DFT results

Formula & Symmetry & Functional & Result & measured \\
\hline
Ca4Li2SbAsO2 & P4/mmm, tetragonal & r²SCAN+rVV10 & density 3.59 g/cm³; energy above competing phases 50 meV/atom; cohesive energy 4.33 eV/atom & - \\
Si7C & P-43m, cubic & r²SCAN & density 2.50 g/cm³; energy above competing phases 261 meV/atom; cohesive energy 4.85 eV/atom; states at Fermi level 0.02 per eV per atom & - \\
rock-salt titanium carbide & Fm-3m, cubic & r²SCAN & density 4.91 g/cm³; energy above competing phases -48 meV/atom; cohesive energy 7.13 eV/atom; states at Fermi level 0.12 per eV per atom & density 4.9 g/cm³ (whisker), cohesive energy 7.1 eV per atom (cubic, atomization energy from thermochemical data at 298 K) \\
Al3Mn2Ge & C2, monoclinic & r²SCAN & density 5.13 g/cm³; energy above competing phases 88 meV/atom; cohesive energy 3.67 eV/atom; states at Fermi level 0.37 per eV per atom & - \\
La3B15H2 & I4/mmm & r²SCAN & density 4.71 g/cm³; energy above competing phases 25 meV/atom; cohesive energy 6.06 eV/atom; states at Fermi level 0.14 per eV per atom & - \\
CaLaNiN2 & Pnma & r²SCAN & density 5.39 g/cm³; energy above competing phases 46 meV/atom; cohesive energy 5.07 eV/atom; states at Fermi level 0.19 per eV per atom & - \\
NiTc3Sc2 & R-3m, rhombohedral & r²SCAN & density 7.65 g/cm³; energy above competing phases 12 meV/atom; states at Fermi level 0.82 per eV per atom & - \\
ZnLa2BaS5 & I4/mcm, tetragonal & PBEsol & density 5.08 g/cm³; energy above competing phases -20 meV/atom & - \\
Hg2Ag3AsI4 & I-4m2, tetragonal & r²SCAN & density 6.18 g/cm³; energy above competing phases 34 meV/atom; cohesive energy 1.97 eV/atom & - \\
Sn19Ge4 & I-43m, cubic & r²SCAN & density 5.13 g/cm³; energy above competing phases 99 meV/atom; cohesive energy 3.27 eV/atom & - \\
GaInSe2S & Cmc21, orthorhombic & rev-vdW-DF2 & density 5.02 g/cm³; energy above competing phases 6 meV/atom & - \\
calcite-type iron borate & - & r²SCAN+U & density 4.23 g/cm³; energy above competing phases -20 meV/atom & density 4.28 g/cm³ (trigonal, 298 K, X-ray density) \\